First-principles data

r2SCAN+rVV10 run on Be2ZnTe3(010) surface (Cc), 18.3 Å thin film finished: surface energy σ = 0.5 J/m^2
optB88-vdW run on Sc5Ru4In (P4/mmm), (101) surface, 9.4 Å film (remark: doubtful: it includes the strain energy of another functional's geometry) finished: surface energy σ = 2.1 J/m^2
PET-OMat-S (machine-learned potential) run on Co2AgAl(11-20) surface (P3m1), 6.7 Å thin film finished: surface energy σ = 1.3 J/m^2
HSE06 run on NaCd4P3(11-20) surface (R-3m), 4.3 Å thin film finished: surface energy σ = 0.5 J/m^2
r2SCAN run on Hf2Pt3Pd(110) surface (P4mm), 4.8 Å thin film finished: surface energy σ = 1.6 J/m^2
MACE-MPA-0 (machine-learned potential) run on Ru3RhAl4(110) surface (P4/mmm), 4.2 Å thin film finished: surface energy σ = 2.2 J/m^2
r2SCAN run on La2PdNiCu(010) surface (P21/m), 4.1 Å thin film finished: surface energy σ = 1.0 J/m^2
HISS run on Sc6ReO12(11-20) surface (R-3), 9.2 Å thin film (remark: doubtful: it includes the strain energy of another functional's geometry) finished: surface energy σ = 1.3 J/m^2
r2SCAN run on Ti2Cr2CN3(11-20) surface (R-3m), 4.4 Å thin film (remark: doubtful: it includes the strain energy of another functional's geometry) finished: surface energy σ = 3.0 J/m^2
HSE06 run on SrAg2SbAs(100) surface (P4/nmm), 4.6 Å thin film (remark: doubtful: it includes the strain energy of another functional's geometry) finished: surface energy σ = 0.6 J/m^2
HSE06 run on ScBiO3(100) surface (Pnma), 5.8 Å thin film finished: surface energy σ = 0.8 J/m^2
mBEEF run on CsICl6(11-20) surface (R-3m), 5.0 Å thin film (remark: doubtful: it includes the strain energy of another functional's geometry) finished: surface energy σ = 0.1 J/m^2
HSE12s run on TaRhNiCu (I-4m2), (100) surface, 3.8 Å film (remark: doubtful: it includes the strain energy of another functional's geometry) finished: surface energy σ = 2.5 J/m^2
vdW-DF2 run on LaIrGe2Si(100) surface (I4mm), 4.4 Å thin film (remark: doubtful: it includes the strain energy of another functional's geometry) finished: surface energy σ = 0.7 J/m^2
LDA run on CaLa2Te3(10-10) surface (P-3m1), 3.9 Å thin film (remark: doubtful: it includes the strain energy of another functional's geometry) finished: surface energy σ = 1.0 J/m^2
HSE12s run on NbMnAs(10-10) surface (P-62m), 11.1 Å thin film (remark: not the ground state; doubtful: it includes the strain energy of another functional's geometry) finished: surface energy σ = 1.3 J/m^2
PBEsol run on Ti5AlSb2(101) surface (I4/mcm), 11.5 Å thin film finished: surface energy σ = 1.8 J/m^2
r2SCAN run on TiTaNi2Si2(010) surface (Amm2), 3.9 Å thin film finished: surface energy σ = 2.3 J/m^2
r2SCAN run on LaAlGe2(001) surface (Cmcm), 7.1 Å thin film finished: surface energy σ = 0.5 J/m^2
PET-OMAD-S (machine-learned potential) run on ScAl2Si2(10-11) surface (P-3m1), 9.3 Å thin film finished: surface energy σ = 0.9 J/m^2
r2SCAN run on ordered Cs0.5Rb0.5PbBi(010) surface (Imm2), 14.0 Å thin film finished: surface energy σ = 0.2 J/m^2
optPBE-vdW run on IrNi2Sb6 (P-31m), (10-11) surface, 11.3 Å film (remark: doubtful: it includes the strain energy of another functional's geometry) finished: surface energy σ = 0.9 J/m^2
LDA run on Ca2Pd6Sb(110) surface (C2/m), 9.7 Å thin film (remark: doubtful: it includes the strain energy of another functional's geometry) finished: surface energy σ = 1.5 J/m^2
HSE06 run on Hf4InC2Sb(11-20) surface (P-6m2), 8.3 Å thin film (remark: doubtful: it includes the strain energy of another functional's geometry) finished: surface energy σ = 2.1 J/m^2
r2SCAN+SOC run on BaRh2Sn (P63/mmc), (10-10) surface, 11.8 Å film (remark: doubtful: it includes the strain energy of another functional's geometry) finished: surface energy σ = 1.3 J/m^2
r2SCAN run on Ca2Zn3Al(10-10) surface (P63/mmc), 14.5 Å thin film finished: surface energy σ = 0.8 J/m^2
WC run on Sn2Te5(010) surface (C2/m), 4.3 Å thin film (remark: doubtful: it includes the strain energy of another functional's geometry) finished: surface energy σ = 0.4 J/m^2
MACE-MPA-0 (machine-learned potential) run on Ir2Co5 (R-3m), (11-20) surface, 3.9 Å film finished: surface energy σ = 2.5 J/m^2
PET-OMAD-S (machine-learned potential) run on CaPdCuGa(11-20) surface (R3m), 8.6 Å thin film finished: surface energy σ = 1.1 J/m^2
MS1 run on MnRhAs(11-20) surface (P63mc), 8.1 Å thin film (remark: doubtful: it includes the strain energy of another functional's geometry) finished: surface energy σ = 1.3 J/m^2
N12 run on Ti4Rh5Al (P4/mmm), (101) surface, 11.5 Å film (remark: doubtful: it includes the strain energy of another functional's geometry) finished: surface energy σ = 2.4 J/m^2
LDA run on HfPtNiIn(110) surface (F-43m), 11.3 Å thin film (remark: doubtful: it includes the strain energy of another functional's geometry) finished: surface energy σ = 1.7 J/m^2